formula, system, functional, remark, result
amorphous indium-gallium oxide (3:1 In:Ga), "O atom (bonded to 3 In and 1 Ga; 3.99 Å from the defect) at interstitial H (charge +1; as a hydroxyl; nearest metals Ga at 2.5 Å, In at 2.5 Å, Ga at 2.7 Å, In at 2.7 Å and Ga at 3.0 Å)", r2SCAN meta-GGA, "not checked against measurements; a learned potential made the glass; includes a lasting rearrangement of the glass; without the cell's charged background, about 0.2 eV higher per unit of positive charge; with the core hole its sign may differ", initial-state O 1s binding-energy shift (relative to its element's mean in the defect-free film) 0.13 eV; initial-state O 1s binding-energy shift (relative to the same atom without the defect) 0.12 eV
amorphous In-Ga-Zn oxide (In:Ga:Zn = 2:1:3), "O atom (bonded to 4 In; 2.71 Å from the defect) at an O vacancy holding one H (charge -1; as H on metal; the missing O was bonded to 2 In and 2 Zn; nearest metals In at 2.2 Å, In at 2.3 Å, Zn at 2.4 Å, Ga at 2.9 Å and Zn at 3.0 Å)", r2SCAN meta-GGA, "not checked against measurements; a learned potential made the glass; it may ionize in a larger cell; metals trap two of the electrons, and in HSE06 such forms are almost never as stable as charge +1; without the cell's charged background, about 0.2 eV higher per unit of positive charge; with the core hole its sign may differ", initial-state O 1s binding-energy shift (relative to its element's mean in the defect-free film) 0.10 eV; initial-state O 1s binding-energy shift (relative to the same atom without the defect) -0.06 eV
"amorphous mixed oxide of indium, gallium and zinc in the atomic proportions 3:1:1", "O atom (bonded to 3 In and 1 Ga; 3.98 Å from the defect) at interstitial H (charge -1; as H on metal; nearest metals In at 1.9 Å, In at 2.2 Å, Ga at 2.8 Å, Zn at 2.9 Å and In at 2.9 Å)", r2SCAN meta-GGA, "not checked against measurements; a learned potential made the glass; usually not the lowest form at this charge; without the cell's charged background, about 0.2 eV higher per unit of positive charge; with the core hole its sign may differ", initial-state O 1s binding-energy shift (relative to its element's mean in the defect-free film) 0.05 eV; initial-state O 1s binding-energy shift (relative to the same atom without the defect) -0.09 eV
"amorphous mixed oxide of indium, gallium and zinc in the atomic proportions 10:1:1", "O atom (bonded to 3 In and 1 Zn; 2.77 Å from the defect) at interstitial H (charge -1; as H on metal; nearest metals Zn at 1.8 Å, In at 1.9 Å, In at 2.9 Å, In at 3.3 Å and In at 3.4 Å)", r2SCAN meta-GGA, "not checked against measurements; a learned potential made the glass; the structure isn't a minimum in HSE06; usually not the lowest form at this charge; without the cell's charged background, about 0.2 eV higher per unit of positive charge; with the core hole its sign may differ", initial-state O 1s binding-energy shift (relative to its element's mean in the defect-free film) 0.18 eV; initial-state O 1s binding-energy shift (relative to the same atom without the defect) -0.26 eV
amorphous Ga-Zn oxide (Ga:Zn = 1:5), "O atom (bonded to 2 Ga and 1 Zn; 3.52 Å from the defect) at interstitial H (charge -1; as a hydroxyl; nearest metals Zn at 2.5 Å, Zn at 2.5 Å, Zn at 2.8 Å, Zn at 2.9 Å and Ga at 3.0 Å)", r2SCAN meta-GGA, "not checked against measurements; a learned potential made the glass; metals trap two of the electrons, and in HSE06 such forms are almost never as stable as charge +1; includes a lasting rearrangement of the glass; without the cell's charged background, about 0.2 eV higher per unit of positive charge; with the core hole its sign may differ", initial-state O 1s binding-energy shift (relative to its element's mean in the defect-free film) -0.12 eV; initial-state O 1s binding-energy shift (relative to the same atom without the defect) 0.06 eV
amorphous indium-gallium oxide (2:1 In:Ga), "O atom (bonded to 2 In and 1 Ga; 2.75 Å from the defect) at interstitial H (charge -1; as H on metal; nearest metals Ga at 1.7 Å, In at 1.9 Å, Ga at 3.0 Å, In at 3.2 Å and In at 3.4 Å)", r2SCAN meta-GGA, "not checked against measurements; a learned potential made the glass; the structure isn't a minimum in HSE06; usually not the lowest form at this charge; without the cell's charged background, about 0.2 eV higher per unit of positive charge; with the core hole its sign may differ", initial-state O 1s binding-energy shift (relative to its element's mean in the defect-free film) -0.62 eV; initial-state O 1s binding-energy shift (relative to the same atom without the defect) -0.02 eV
amorphous gallium-zinc oxide (5:1 Ga:Zn), "O atom (bonded to 3 Ga; 3.09 Å from the defect) at an O vacancy holding one H (charge +1; as H on metal; the missing O was bonded to 3 Ga; nearest metals Ga at 1.7 Å, Ga at 1.8 Å, Ga at 2.6 Å, Ga at 3.3 Å and Ga at 3.4 Å)", r2SCAN meta-GGA, "not checked against measurements; a learned potential made the glass; includes a lasting rearrangement of the glass; without the cell's charged background, about 0.2 eV higher per unit of positive charge; with the core hole its sign may differ", initial-state O 1s binding-energy shift (relative to its element's mean in the defect-free film) 0.12 eV; initial-state O 1s binding-energy shift (relative to the same atom without the defect) 0.22 eV
"amorphous mixed oxide of indium, gallium and zinc in the atomic proportions 1:4:1", "O atom (bonded to 1 In and 2 Ga; 3.55 Å from the defect) at an O vacancy (charge 0; the missing O was bonded to 1 In, 1 Ga and 1 Zn; nearest metals Ga at 1.5 Å, In at 1.8 Å, Zn at 2.5 Å, Ga at 3.3 Å and Ga at 3.5 Å)", r2SCAN meta-GGA, not checked against measurements; a learned potential made the glass; with the core hole its sign may differ, initial-state O 1s binding-energy shift (relative to its element's mean in the defect-free film) 0.01 eV; initial-state O 1s binding-energy shift (relative to the same atom without the defect) 0.21 eV
amorphous indium-zinc oxide (2:1 In:Zn), "O atom (bonded to 3 In and 1 Zn; 2.69 Å from the defect) at interstitial H (charge +1; as a hydroxyl; nearest metals In at 2.6 Å, In at 2.6 Å, In at 2.7 Å, Zn at 2.8 Å and Zn at 2.9 Å)", r2SCAN meta-GGA, "not checked against measurements; a learned potential made the glass; without the cell's charged background, about 0.2 eV higher per unit of positive charge; with the core hole its sign may differ", initial-state O 1s binding-energy shift (relative to its element's mean in the defect-free film) 0.18 eV; initial-state O 1s binding-energy shift (relative to the same atom without the defect) -0.01 eV
amorphous In-Ga-Zn oxide (In:Ga:Zn = 1:3:2), "O atom (bonded to 1 Ga and 2 Zn; 3.18 Å from the defect) at an O vacancy with one H 3.8 Å away (charge -1; as H on metal; the missing O was bonded to 3 Ga; the metals nearest to the vacant site are Ga at 1.4 Å, In at 2.1 Å, Zn at 2.4 Å, Ga at 3.3 Å and Ga at 3.4 Å)", r2SCAN meta-GGA, "not checked against measurements; a learned potential made the glass; metals trap two of the electrons, and in HSE06 such forms are almost never as stable as charge +1; without the cell's charged background, about 0.2 eV higher per unit of positive charge; with the core hole its sign may differ", initial-state O 1s binding-energy shift (relative to its element's mean in the defect-free film) -0.09 eV; initial-state O 1s binding-energy shift (relative to the same atom without the defect) 0.14 eV
"amorphous mixed oxide of indium, gallium and zinc in the atomic proportions 2:1:2", "O atom (neighbours Zn at 2.01 Å (which has 4 O), In at 2.03 Å (4 O), In at 2.10 Å (5 O)), melt-quench model no. 6, without defects", r2SCAN meta-GGA, not checked against measurements; a learned potential made the glass, initial-state O 1s binding-energy shift (relative to its element's mean in the defect-free film) -0.35 eV
amorphous indium-gallium oxide (1:2 In:Ga), "O atom (bonded to 2 In and 1 Ga; 2.18 Å from the defect) at an O vacancy with one H 4.3 Å away (charge +1; as H on metal; the missing O was bonded to 1 In and 2 Ga; the metals nearest to the vacant site are Ga at 1.9 Å, In at 2.0 Å, Ga at 2.3 Å, In at 2.9 Å and Ga at 3.5 Å)", r2SCAN meta-GGA, "not checked against measurements; a learned potential made the glass; without the cell's charged background, about 0.2 eV higher per unit of positive charge; with the core hole its sign may differ", initial-state O 1s binding-energy shift (relative to its element's mean in the defect-free film) 0.12 eV; initial-state O 1s binding-energy shift (relative to the same atom without the defect) 0.45 eV
amorphous Ga-Zn oxide (Ga:Zn = 2:1), "O atom (bonded to 2 Ga; 3.78 Å from the defect) at an O vacancy holding one H (charge +1; as H on metal; the missing O was bonded to 2 Ga and 1 Zn; nearest metals Ga at 1.6 Å, Zn at 2.4 Å, Ga at 2.4 Å, Ga at 3.1 Å and Ga at 3.1 Å)", r2SCAN meta-GGA, "not checked against measurements; a learned potential made the glass; without the cell's charged background, about 0.2 eV higher per unit of positive charge; with the core hole its sign may differ", initial-state O 1s binding-energy shift (relative to its element's mean in the defect-free film) 0.05 eV; initial-state O 1s binding-energy shift (relative to the same atom without the defect) 0.02 eV
"amorphous mixed oxide of indium, gallium and zinc in the atomic proportions 2:3:1", "O atom (bonded to 1 In and 2 Ga; 2.60 Å from the defect) at interstitial H (charge -1; as H on metal; nearest metals In at 1.7 Å, In at 3.0 Å, Ga at 3.1 Å, Ga at 3.3 Å and Ga at 3.6 Å)", r2SCAN meta-GGA, "not checked against measurements; a learned potential made the glass; usually not the lowest form at this charge; without the cell's charged background, about 0.2 eV higher per unit of positive charge; with the core hole its sign may differ", initial-state O 1s binding-energy shift (relative to its element's mean in the defect-free film) -0.06 eV; initial-state O 1s binding-energy shift (relative to the same atom without the defect) -0.20 eV
amorphous In-Zn oxide (In:Zn = 5:1), "O atom (bonded to 4 In; 3.45 Å from the defect) at an O vacancy (charge +2; the missing O was bonded to 4 In; nearest metals In at 2.1 Å, In at 2.4 Å, In at 2.6 Å, In at 3.1 Å and In at 3.1 Å)", r2SCAN meta-GGA, "not checked against measurements; a learned potential made the glass; without the cell's charged background, about 0.2 eV higher per unit of positive charge; with the core hole its sign may differ", initial-state O 1s binding-energy shift (relative to its element's mean in the defect-free film) -0.14 eV; initial-state O 1s binding-energy shift (relative to the same atom without the defect) 0.05 eV
amorphous gallium-zinc oxide (1:2 Ga:Zn), "O atom (bonded to 1 Ga and 3 Zn; 3.32 Å from the defect) at interstitial H (charge -1; as a hydroxyl; nearest metals Zn at 2.5 Å, Ga at 2.5 Å, Zn at 2.6 Å, Zn at 2.7 Å and Zn at 3.0 Å)", r2SCAN meta-GGA, "not checked against measurements; a learned potential made the glass; metals trap two of the electrons, and in HSE06 such forms are almost never as stable as charge +1; includes a lasting rearrangement of the glass; without the cell's charged background, about 0.2 eV higher per unit of positive charge; with the core hole its sign may differ", initial-state O 1s binding-energy shift (relative to its element's mean in the defect-free film) 0.29 eV; initial-state O 1s binding-energy shift (relative to the same atom without the defect) 0.30 eV